* Al on the Zr sublattice at the 180° domain boundary on (010) in polar orthorhombic ZrO$_2$ (Pca2_1, No. 29), with the tetragonal pattern kept and the polar layers in register, charge -1, defect at (0, 0, 0) of the non-polar parent's cell, one defect per 54 Å² of wall: LDA on r2SCAN+rVV10 geometries (remark: not checked against measurements; uncorrected for its images' field, which can attract the wall) unsigned energy difference of the defect between the two domains 0.000 eV
* clean rutile-type SnO$_2$(110), etch step Cl2(g) → Cl (on 1 O) + Cl (on 1 Sn) (Cl2 breaking its Cl-Cl bond), 1.29 nm² cell: r2SCAN+rVV10 (remark: sensitive to the slab's thickness; charges from the smooth valence density) total Bader charge of the gas-derived atoms at the transition state -0.20 e, Bader charge summed over all atoms from the incoming gas in the adsorbed-product configuration -0.33 e
* reactant complex of the gas-phase reaction Hf(CH3O)3Cp + SiH3NHSiH3 → Hf(N(SiH3)2)(CH3O)2Cp + CH3OH, singlet; second reactant: a molecular model of an imide bridge; surface modeled: silicon nitride: PBE0-D3(BJ)//ωB97X-D3(BJ) (remark: not checked against measurements) enthalpy relative to the separated reactants at 298 K -31.2 kJ/mol
* the gas-phase dissociative ionization e⁻ + Si(nPr)F2 → SiF2⁺ + nPr + 2 e⁻: r2SCAN-D4//ωB97X-D3(BJ) (remark: not checked against measurements) thermochemical reaction threshold ΔE(0 K) 12.20 eV
* gaseous SnH3(OiPr), name: trihydrido(isopropoxo)tin: ωB97M-V//ωB97X-D3(BJ) O 2p character of the orbital vacated on vertical ionization 69 %, H 1s character of the orbital vacated on vertical ionization 15 %, C 2p character of the orbital vacated on vertical ionization 12 %, rms radius of the orbital vacated by ionization without geometry relaxation 1.6 Å
* amorphous Al2O3 with 7.2 OH per nm², reaction C3H9OSi* + H2O → C3H10OSi + OH* at a full inhibitor layer of (dimethylamino)trimethylsilane (bound by SiMe3(NMe2) + H* → SiC3H9* + C2H7N; 2.7 per nm²), 1.11 nm² cell, gas at 10 Pa: transition-state theory on HSE06-D3(BJ)//r2SCAN+rVV10 (remark: r2SCAN+rVV10 missed its lab check on layers' densities and losses; a higher saddle may lie on the way; one patch of a glass that a learned potential made; other bonds change too; the slab has a lower form) Arrhenius activation energy for reaction from the adsorbed state (250 °C) 1.25 eV, lg(k/s⁻¹) for the reaction starting from the adsorbed state, 250 °C 0.6, log10 k$_r$ (reverse reaction, k$_r$ in s⁻¹) at 250 °C 5.7, base-10 logarithm of the reactive sticking coefficient, 250 °C -9.9
* (3-aminopropyl)triethoxysilane adsorbed on amorphous SiO2 with 4.1 OH per nm², coverage 0.69 per nm², intact: rev-vdW-DF2//r2SCAN+rVV10 (remark: the same calculation in r2SCAN+rVV10 missed its lab check; one small patch, and a learned potential made the glass; the surface is metastable, as it has a lower form) adsorbate binding energy E$_b$ (more negative = stronger binding) -1.73 eV
* Si(100)-(2×1) surface with every surface dimer terminated by one F per atom, etch step (*Si)2(*SiF)Si• + HBr(g) → (*Si)2(*SiF)SiBr + H(g) (the dangling bond taking Br from HBr), 1.18 nm² cell: r2SCAN+rVV10 r(Si-Br) at the TS, bond formed 2.31 Å, Br-H separation at the saddle point (bond broken in the reaction) 1.98 Å, lower bound on the imaginary frequency of the transition state 322 1/cm
* fragmentation of adsorbed W(OH)F$_4$ into WF$_4$ and OH adspecies on Si-terminated t-WSi$_2$(112): harmonic transition-state theory on optB88-vdW//rev-vdW-DF2 (remark: the same calculation in rev-vdW-DF2 missed its lab check on barriers) log₁₀ of the forward rate constant k$_f$ (s⁻¹) at 200 °C 11.1, log₁₀ of the forward rate constant k$_f$ (s⁻¹) at 300 °C 11.5, log₁₀ of the forward rate constant k$_f$ (s⁻¹) at 400 °C 11.8, log10 of the reverse reaction rate per site in s⁻¹ at unit coverages and 300 °C 8.2
* vapor-phase ligand metathesis of WF$_6$ with SiH$_2$Cl$_2$ giving WClF$_5$ and SiH$_2$ClF: r2SCAN-D4//ωB97X-D3(BJ) (remark: not checked against measurements) H(TS) − H(separated reactants) at 298 K on the singlet (S = 0) surface 114.4 kJ/mol
* diamond-cubic germanium (#227), H in an interstitial position, charge +1, no free-carrier scattering: HSE06 (partly with r2SCAN force constants) + T-matrix and Boltzmann transport (remark: the same calculation in r2SCAN missed its lab check on dopants that give free carriers; rough, as an atom is too loosely held to be harmonic) lattice thermal conductivity (LTC) with 1 × 10^17 defects/cm^3 at T = 300 K 66.5 W/m-K, κ$_L$ at 300 K with 1 × 10¹⁸ defects/cm³ 66.3 W/m-K, k$_L$ (300 K, defect conc. 1e19 cm⁻³) 64.8 W/m-K, lattice thermal conductivity at 300 K for a defect concentration of 1 × 10²⁰ cm⁻³ 56.9 W/m-K, lattice thermal conductivity (LTC) with 1 × 10^21 defects/cm^3 at T = 300 K 38.3 W/m-K
* aqueous-phase deprotonation step [Ta(C$_2$O$_4$)(OH)$_3$(H$_2$O)] → [Ta(C$_2$O$_4$)(OH)$_4$]⁻ + H⁺, ligand, in any protonation state: oxalate: r2SCAN-D4/SMD//B3LYP-D4 with no outer waters and a literature proton hydration energy (remark: the same calculation in ωB97M-V/SMD missed its lab check; the method's mean absolute error on like measurements is 4.0 log units) pKa (25 °C) 0.8
* the aqueous reaction HOOCCOOH + Ti(OH)3(NHTi(OH)3) → Ti(OH)3(OC(O)(C(O)(OH))) + Ti(OH)3(NH2), undissociated molecules at 1 mol/L in pure water, no explicit solvent: ωB97M-V/C-PCM//B3LYP-D4 (remark: checked against only a few measurements) Gibbs free energy change for the reaction at 25 °C -82.8 kJ/mol
* reaction of H$_2$O$_2$ with Zr(OH)$_2$F–OZr(OH)$_3$ (model compound for ZrO$_2$) in water that cleaves the Zr–O linkage but not the reagent's O–O bond, 3 further explicit waters, etchant at 1 mol/L, an alternative to the lowest path found, a path on which the metal first binds the new group: ωB97M-V/SMD//B3LYP-D4 (remark: this method missed its lab check; rough, as a constrained structure stands in for a saddle; the metal has fewer neighbors than in many solids, so may react far more easily than its film; the metal may hold too few waters; ωB97M-V's barriers on metals are below measured ones; forms with a further bridge, which can be much lower, were left out) Gibbs energy of activation at 25 °C taken as the largest increase from the reactants or any preceding minimum 102.3 kJ/mol
* Ga$_2$O$_3$ in the amorphous phase, O atom (bonded to 3 Ga; 3.38 Å from the defect) at an O vacancy holding one H (charge -1; as H on metal; the missing O was bonded to 4 Ga; nearest metals Ga at 1.9 Å, Ga at 2.1 Å, Ga at 2.2 Å, Ga at 2.3 Å and Ga at 3.2 Å): DFT (r2SCAN) (remark: such values missed their lab check; a learned potential made the glass; metals trap two of the electrons, and in HSE06 such forms are almost never as stable as charge +1) electric quadrupole coupling constant C_Q of the O-17 nucleus 3.62 MHz, asymmetry parameter of the nuclear quadrupole interaction 0.59
* amorphous WO$_3$ surface bearing 4.1 OH groups per square nanometer, a model of the native oxide on W metal, reaction Ru(tmm)(CO)3 → Ru(tmm)(CO)2* + CO (Ru(tmm)(CO)3 = tricarbonyl(trimethylenemethane)ruthenium) at a full inhibitor layer of acetic acid (bound by AcOH + OH* → C2H3O2* + H2O; 3.4 per nm²), less one molecule per cell,, 1.46 nm² cell, gas at 10 Pa: transition-state theory on optB88-vdW//r2SCAN+rVV10 (remark: not checked against measurements; from a constrained structure, not a true saddle; one patch of a glass that a learned potential made; the separated products may be too high; with estimated vibrations) lg(r$_{net}$ / s⁻¹) per site, competing pathways excluded, T = 150 °C -11.0, lg(r$_{net}$ / s⁻¹) per site, competing pathways excluded, T = 250 °C -9.0, lg(r$_{net}$ / s⁻¹) per site, competing pathways excluded, T = 350 °C -7.6